First-principles data

Compound & Symmetry & Functional & Y-site bond length averaged over the 7 nearest neighbours [Å] \\
\hline
Y2O3 & C2/m & PBEsol & 2.356 \\